Calculated properties

Q: What does DFT-r2SCAN give for MgPtPuO6 [P-31c]?
A: The energy of formation is -2.00 eV per atom.

Q: What does DFT-r2SCAN give for K2LiCdF6 [Fm-3m]?
A: The energy of formation is -2.58 eV per atom.

Task: estimate the r2SCAN+rVV10 result for Sr2Pd4InBi3 [P-4m2].
Answer: energy of formation -0.65 eV per atom

Q: What does r2SCAN+rVV10 give for SrLaAuTe3 [Cmcm]?
A: The energy of formation is -1.46 eV per atom.

Task: estimate the DFT-r2SCAN result for Ho10Mn13C18 [I-43m].
Answer: energy of formation -0.38 eV per atom

Q: What does r2SCAN+U+rVV10 give for C6H18Mn2O16 [P-1]?
A: The energy of formation is -1.14 eV per atom.

Q: What does DFT-r2SCAN give for HfVZn4 [F-43m]?
A: The energy of formation is -0.23 eV per atom.

Task: estimate the r2SCAN+rVV10 result for C20H34N4O8Pd [P-1].
Answer: energy of formation -0.24 eV per atom

Task: estimate the DFT-r2SCAN result for Y4Mg3Au10 [Cmce].
Answer: energy of formation -0.83 eV per atom

Task: estimate the r2SCAN+U result for Co2MnV3(PO4)6 [P1].
Answer: energy of formation -2.35 eV per atom

Task: estimate the DFT-r2SCAN result for KSrRu2O8 [C2/m].
Answer: energy of formation -1.45 eV per atom

Task: estimate the DFT-r2SCAN result for SrLa2MgIr [P4/mmm].
Answer: energy of formation -0.35 eV per atom

Q: What does DFT-r2SCAN give for Cu7Ag [I4/mmm]?
A: The energy of formation is 0.06 eV per atom.

Q: What does DFT-r2SCAN give for Ti3Sn [Pm-3n]?
A: The energy of formation is -0.34 eV per atom.

Task: estimate the r2SCAN+rVV10 result for Cs2SrH2F2 [I4/mmm].
Answer: energy of formation -1.94 eV per atom

Q: What does DFT-r2SCAN give for Ni5Si2 [C2/c]?
A: The energy of formation is -0.39 eV per atom.
In the lab, Ni5Si2 (P321) shows a formation enthalpy of -302 kJ/mol (298 K).